r²SCAN gives RaCd2Sb2 (P-3m1) (at 4 GPa) (remark: without LO-TO splitting) a highest Γ-point phonon frequency of 152 cm-1.